DFT results

ωB97M-V//ωB97X-D3(BJ) predicts that the gas-phase reaction WF6 + cyclo[OSiH2OSiH2OSiH2] → W(OSiH2OSiH2OSiH2F)F5 (second reactant: a molecular model of a siloxane ring of three Si; surface modeled: silica) has an Eckart tunneling coefficient of the highest-lying transition state at 100 °C of 1, an Eckart tunneling coefficient of the highest-lying transition state at 200 °C of 1, an Eckart tunneling coefficient of the highest-lying transition state at 300 °C of 1 and an Eckart tunneling coefficient of the highest-lying transition state at 400 °C of 1.
scalar-relativistic r²SCAN gives an isolated system of one neutral oxygen atom and one neutral calcium atom (lowest electronic state obtained, classical binary collision, repulsive part of the potential only, energy in the centre-of-mass frame) (remark: not checked against measurements) a cross section for momentum transfer at an energy of 100 eV of 2.05 Å², a cross section for momentum transfer at an energy of 300 eV of 1.22 Å², a cross section for momentum transfer at an energy of 1000 eV of 0.559 Å² and a cross section for momentum transfer at an energy of 3000 eV of 0.223 Å².
r2SCAN meta-GGA predicts that an O atom (bonded to 1 In, 1 Ga and 2 Zn; 3.61 Å from the defect) at interstitial H (charge +1; as a hydroxyl; nearest metals Ga at 2.4 Å, In at 2.5 Å, Ga at 2.5 Å, Zn at 2.6 Å and Ga at 2.9 Å) in amorphous oxide with a metal composition of In:Ga:Zn = 2:2:1 (remark: such values missed their lab check; a learned potential made the glass) has a nuclear quadrupole coupling constant C_Q of ¹⁷O of -1.57 MHz and an electric-field-gradient (EFG) asymmetry η of 0.68.
HSE06 hybrid DFT gives the fluorine-on-oxygen substitutional defect in amorphous indium-gallium-zinc oxide (In:Ga:Zn molar ratio of 1:1:2) (5-site average, defect anion coordination 1 In + 2 Zn, E<sub>F</sub> = E<sub>C</sub>, chemical potentials from ½F<sub>2</sub> and ½O<sub>2</sub>) (remark: a learned potential made the glass; not checked against measurements) a defect formation energy, q = +1 of -0.71 eV.
optB88-vdW//rev-vdW-DF2 gives the CH<sub>2</sub>C(O)CHCHC(CC)CC* + O* → CH<sub>2</sub>C(O)CHCC(CC)CC* + OH* step on the (10-11) surface of Ru (remark: the same calculation in rev-vdW-DF2 missed its lab check) an E<sub>a</sub> relative to separately adsorbed reactants of 2.12 eV.
DFT (PBEsol) gives the band of the symmetric Si-C stretch of CH3 bonded to Si (one mode per cell) at the reacting site after the step Si-H* + SiMe3(NMe2) → Si-SiMe3* + HNMe2 on Si(110) with each topmost Si atom capped by a single H (cell area 1.3 nm²) (remark: not checked against measurements; the product may have lower forms) an out-of-plane IR intensity per cell of 5.5 km/mol.
PW6B95-D3(BJ)//ωB97X-D3(BJ) predicts that the complex of Mo(C<sub>2</sub>H<sub>5</sub>)Cl<sub>3</sub> with Zn(C<sub>2</sub>H<sub>5</sub>)Cl formed when MoCl<sub>4</sub> and Zn(C<sub>2</sub>H<sub>5</sub>)<sub>2</sub> exchange ligands in the gas phase (triplet state) (remark: not checked against measurements) has an enthalpy minus the summed enthalpies of the isolated reactants, all at 298 K of -140.8 kJ/mol.
r2SCAN meta-GGA gives SnO<sub>2</sub> (P42/mnm) with a substitutional tantalum concentration of 1.7×10²¹ cm⁻³ (6.25% of the tin positions) (periodic neutral impurities, r2SCAN lattice of the undoped host, spin-orbit coupling neglected) (remark: the same calculation in HSE06 missed its lab check) a theoretical ΔE<sub>g</sub> on doping (host-like band edges) of 0.177 eV.
rev-vdW-DF2//r²SCAN+rVV10 predicts that the reaction O-[C3H9Si]* + MoCp2H2 → O-MoH(C5H5)2* + [C3H9Si]H (MoCp2H2 = bis(cyclopentadienyl)dihydridomolybdenum) at a full inhibitor layer of (dimethylamino)trimethylsilane (bound by SiMe3(NMe2) + H* → SiC3H9* + C2H7N; 2.7 per nm²) on amorphous Al<sub>2</sub>O<sub>3</sub> with 7.2 OH per 100 Å² of surface (1.11 nm² supercell) (remark: not checked against measurements; one patch of a glass that a learned potential made; the slab has a lower form) has a reaction energy from the separated reactants to the adsorbed products of 1.13 eV and an overall energy change of reaction from isolated reactants to isolated products of 1.43 eV.
r2SCAN meta-GGA gives a tantalum interstitial defect (Ta<sub>i</sub>) in 4H-SiC (#186) (4H, q = +1) (remark: such values missed their lab check) an initial-state C 1s core-level binding energy shift relative to the pristine crystal for an atom 2.1 Å from the defect center of 0.54 eV, an initial-state C 1s core-level shift (CLS) in binding energy vs. pristine bulk, mean over 2 atoms 2.2 Å from the defect centre of 0.98 eV, an initial-state C 1s core-level shift (CLS) in binding energy vs. pristine bulk, mean over 2 atoms 2.4 Å from the defect centre of 1.10 eV, an initial-state C 1s core-level binding energy shift relative to the pristine crystal for an atom 2.5 Å from the defect center of 1.08 eV, an initial-state C 1s core-level binding energy shift relative to the pristine crystal for an atom 3.6 Å from the defect center of 0.42 eV and an initial-state C 1s core-level binding energy shift relative to the pristine crystal for an atom 3.9 Å from the defect center of 0.58 eV.
RPBE gives the Σ35 (513)[11-2] symmetric tilt grain boundary in bcc Mo (remark: not checked against measurements) a work of separation of 3.81 J/m^2.
r²SCAN+rVV10 predicts that polar orthorhombic (Pca21) Hf0.5Zr0.5O2 with Ti on 18.8% of the cation sites (stress-free, one quasi-random Hf13Zr13Ti6O64 cell, single domain, axis 1 the long one and 3 along the polarization as counted from fluorite) (remark: not checked against measurements; uncertain, as one strain is very soft) has a piezoelectric modulus d<sub>33</sub> of -5.6 pm/V, a piezoelectric modulus d<sub>31</sub> of -21.1 pm/V, a piezoelectric modulus d<sub>32</sub> of -3.7 pm/V, a piezoelectric modulus d<sub>15</sub> of -14.7 pm/V and a piezoelectric modulus d<sub>24</sub> of 7.4 pm/V.
HSE06 hybrid DFT predicts that substitutional N at the O site in amorphous InGaZnO<sub>4</sub> (at an O site originally bonded to Ga at 1.93 Å, Zn at 1.95 Å, Ga at 1.97 Å, Fermi level at the conduction band minimum, against ½N2 and ½O2) (remark: a learned potential made the glass; not checked against measurements, and a related check on crystals missed; one site in one model) has a defect formation energy, q = -1 of 4.10 eV.
r²SCAN ΔSCF gives a substitutional selenium impurity at the nitrogen site (Se<sub>N</sub>) in β-Si<sub>3</sub>N<sub>4</sub> (charge +1, on the N site with 3 Si at 1.73 to 1.74 Å, atom: Si with 4 N at 1.68 to 2.13 Å and 1 Se at 2.31 Å, 2.3 Å from the defect) (remark: such values missed their lab check; the frozen core may make Si's shifts 10 to 20% too large) a Si 2p BE shift vs. pristine crystal of 0.79 eV, an initial-state Si 2p binding-energy shift with respect to the pristine crystal of 1.07 eV and a ΔE<sub>B</sub>(Si 2p) due to final-state effects (vs. the pristine host) of -0.28 eV.
r²SCAN-D4//ωB97X-D3(BJ) gives the gas-phase dissociative ionization e⁻ + MoO2(NH2)2 → MoO2(NH2)⁺ + NH2 + 2 e⁻ (remark: not checked against measurements) a thermodynamic threshold energy at 0 K of 12.17 eV.
r²SCAN+rVV10 predicts that a free-standing ZrO<sub>2</sub> slab (parent phase: polar orthorhombic Pca21, orientation: (111), cation layers: 5) (polar axis [001], adsorbed species: NH<sub>2</sub>⁻ (positive face) and H⁺ (negative face), 1 each per 46 Å²) (remark: not checked against measurements) has a mean d(M–O_4c) at the P⁺ surface of 2.20 angstrom and an average q<sub>Bader</sub> of O bound to 4 cations (P+ face) of -1.35 e.
r²SCAN+rVV10 gives MeCHO adsorbed on bare RuO2(110) (molecular adsorption, coverage 0.85 nm⁻²) (remark: the slab's magnetism is unchecked; the slab's magnetism is probably much exaggerated) a net Bader charge of the adsorbate of 0.15 e, an adsorbate-induced work-function shift, Δφ of -0.28 eV and an unsigned net spin moment of the adsorbate by Hirshfeld population analysis of 0.25 μ_B.
HSE06 on r²SCAN geometries gives an interstitial metal atom, Ga, in a-SiN:H with hydrogen concentration of 20 at.% (charge state +1, averaged over cells) (remark: not checked against measurements; the glass is a bond-switching model; a lower path may be missing; the guest binds to a flaw of the glass in some cells) an activation barrier for moving 10 Å from the ground-state site of 2.21 eV.
ωB97M-V//ωB97X-D3(BJ) gives gaseous GeF2(NH2)⁺ (cation of: amidodifluorogermanium) a ground-state multiplicity of 1.
ωB97X-D3(BJ) predicts that gaseous BuPO3H2⁻ (doublet, anion of: butylphosphonic acid) (remark: more diffuse functions might bind the anion more; the ion is at best metastable) has a CH<sub>3</sub> group Hirshfeld spin population of 0.00, a minimum Hirshfeld spin population on a single CH<sub>2</sub> group of 0.02, a max Hirshfeld ρ<sub>spin</sub> on one CH<sub>2</sub> group of 0.16, a Hirshfeld ρ<sub>s</sub>(P) of 0.18, a ρ<sub>spin</sub> per OH group (Hirshfeld) of 0.30 and a Hirshfeld spin population of the oxygen atom with no attached hydrogen of 0.01.
HISS + transition-state theory with r²SCAN prefactors gives hydrogen interstitial defect in a-Ga-Zn-O, Ga/Zn = 2/1 (average over sites) (remark: a learned potential made the glass; not checked against measurements; in r2SCAN it would probably ionise first at some sites) an order of magnitude (log10) of the per-second rate of the lowest-barrier H hop among the metals at 100 °C, charge state -1 of 1.2, an order of magnitude (log10) of the per-second rate of the lowest-barrier H hop among the metals at 250 °C, charge state -1 of 4.6 and an order of magnitude (log10) of the per-second rate of the lowest-barrier H hop among the metals at 400 °C, charge state -1 of 6.4.
ωB97M-V/SMD//B3LYP-D4 gives the oxidation of the Ge–H bond in the Ge cluster model Ge(GeH<sub>3</sub>)<sub>2</sub>F-H by H<sub>2</sub>O<sub>2</sub> in aqueous solution (microsolvated by 3 additional H2O, c(etchant) = 1 mol/L, oxidation in multiple steps) (remark: this method missed its lab check; probably too high, as this functional overestimates saddles with a long O-O bond) an electronic energy of the second transition state relative to the separated reactants (H-O forms, Ge-H breaks and O-O breaks) of 91.1 kJ/mol.
r²SCAN-D4//ωB97X-D3(BJ) predicts that the gas-phase dissociative ionization e⁻ + InH3(PMe3) → InH2(PMe3)⁺ + H + 2 e⁻ (remark: not checked against measurements) has a thermodynamic threshold energy at 0 K of 8.34 eV.
r²SCAN + a Boltzmann size-effect model gives YAu<sub>2</sub> (#139) ((101) single crystal, in-plane transport perpendicular to [010], fully diffuse surface scattering (p = 0)) (remark: not checked against measurements; its bulk resistivity comes from a calculation that missed its lab check) a ρ(295 K) of a square wire, w = h = 5 nm of 34.3 μΩ·cm, a ρ(295 K) of a square wire, w = h = 10 nm of 21.9 μΩ·cm and a ρ(295 K) of a square wire, w = h = 20 nm of 15.6 μΩ·cm.